Calculated properties

At the r2SCAN meta-GGA level, orthorhombic Rb5AsS4Br2 [Amm2, No. 38] shows a calculated Kane parameter E_p for the transition across the lowest direct bandgap of 0.02 eV.

According to r2SCAN meta-GGA, hexagonal Cs2NaGaF6 has a bulk modulus of 40 GPa.

At the r²SCAN with the gap of HSE06, with independent particles level, hexagonal Bi3(TeO6)(BO3) [P6_3, No. 173] (gap: own) shows a largest principal refractive index in the long-wavelength limit of 2.11 and a single-oscillator energy E_0 of 7.8 eV.

At the anisotropic Eliashberg theory in r²SCAN level, orthorhombic titanium aluminum boride Ti2AlB2 [Cmmm, No. 65] shows a T_c (anisotropic Eliashberg, r2SCAN, any SOC correction included) of 0.0 K.

According to r²SCAN+rVV10, rhombohedral germanium selenide has a heat of formation of -0.2 eV per atom. When GeSe (Pnma) is measured, the formation enthalpy is -50.3 kJ/mol (298.15 K, fluorine combustion calorimetry).

According to r²SCAN+U, rhombohedral FeGaO3 (gallium ferrite) [R-3, No. 148] has a cell volume per atom of 10 Å3/atom.

At the HSE06 hybrid DFT level, triclinic Na3LiTeO5 [P-1, No. 2] shows a lattice contribution to the thermal conductivity at 300 K, maximum over all directions (Boltzmann transport, HSE06) of 3.37 W/m·K.

According to r²SCAN+rVV10, ScAsS [P4/nmm] has a mass density of 4.67 g/cm³, an energy relative to competing phases of 31 meV/atom, a cohesive energy (E_coh) of 5.01 eV per atom and a Fermi-level density of states of 0.08 per eV per atom.

According to r²SCAN+rVV10, a rhombohedral BiSb3Te3(0001) slab [R-3m, No. 166] has a workfunction of 4.5 eV.

According to r2SCAN meta-GGA, the (111) surface of Li3Mg8Ag [C2/m] has a workfunction of 3.5 eV.

At the MPB, on r²SCAN with the gap of HSE06 level, Ra5Ta4O15 [P-3m1] shows a minimum center-to-center spacing of two waveguides at a wavelength of 450 nm of 713 nm.

At the r2SCAN meta-GGA level, the (011) surface of Mg3Fe3(PO4)4 [P1] shows a surface formation energy of 0.6 J/m².

According to r2SCAN meta-GGA, orthorhombic MnCo6Al5 intermetallic [Cmmm, No. 65] has an absolute ratio of negative- to positive-Grüneisen mode contributions to thermal expansion at 300 K, calculated with r²SCAN of 0.00 % and an orientationally averaged coefficient of linear thermal expansion α_L at 300 K from fully quasiharmonic r²SCAN calculations of 10.4 10⁻⁶/K.

According to r2SCAN meta-GGA, rhombohedral scandium nickel silicide Sc2Ni3Si [R-3m, No. 166] has a bulk modulus of 157 GPa.

According to the Boltzmann equation for a metal (r²SCAN, scaled by Ziman's formula, with PBEsol's spin-orbit correction), trigonal indium zirconium telluride InZr4Te8 [P-3m1, No. 164] (spin-orbit: if heavy) has a r2SCAN Ziman electron-phonon resistivity at 77 K, SOC-corrected where applicable of 28.24 uOhm cm.

At the HSE06+D3 level, InGa2Sb3 [Cc] shows a net spin moment of 0.0 μB/atom.